DFT results

formula; symmetry; case; theory; remark; result
GaN; -; F replacing N complexed with F replacing N (F_{N}–F_{N}), charge +1, spin 1/2, about C1 symmetry, nucleus: Ga with 3 N at 1.97 to 1.99 Å and 1 Ga at 2.51 Å, 3.13 Å from the atom with the most spin; PBEsol on HSE06 geometries; "this charge is never the stable one; the sign means little, as η is near 1"; ⁶⁹Ga nuclear quadrupole coupling eQV_zz/h 19.8 MHz
monoclinic HfO2; P2_1/c; Lu replacing Hf complexed with Ti replacing Hf (Lu_{Hf}–Ti_{Hf}), charge 0, spin 1/2, about C1 symmetry, nucleus: Lu with 7 O at 2.14 to 2.33 Å, part of the defect, 3.91 Å from the atom with the most spin; HSE; -; integrated spin magnetization in the atom's Voronoi volume 0.000 electrons
Gd-doped polar orthorhombic HfO2 (Pca2₁) with Gd on 6.25% of cation sites and charge-compensating vacancies on 1.56% of O sites; -; Hf30Gd2O63 SQS (one configuration), (001) film strained biaxially by -2%, collective polarization reversal, o-t-o path; DFT-LDA; "the same calculation in r2SCAN+rVV10 missed its lab check; real films switch at far lower fields"; "theoretical intrinsic coercivity from the steepest slope of the polarization-reversal path, forward 14.4 MV/cm; intrinsic switching field from the maximum slope of the energy path, backward 8.6 MV/cm"
rutile TiO2; P42/mnm; Ni on Ti's site, charge +2, spin 1, about Cs symmetry, nucleus: O with 3 Ti at 1.93 to 2.04 Å, 2.75 Å from the atom with the most spin; HSE; "a lower, rearranged state exists; the ground state is unsure"; "smallest-magnitude principal value of the ¹⁷O hyperfine tensor -0.38 MHz; ¹⁷O A-tensor eigenvalue of intermediate magnitude -6.28 MHz; ¹⁷O principal hyperfine coupling constant (largest in magnitude) -7.71 MHz; core contribution to the ¹⁷O Fermi contact term 3.44 MHz"